B<sub>6</sub>N<sub>6</sub>Zn (P-1) by r²SCAN -> magnetic moment 0.00 Bohr magnetons per atom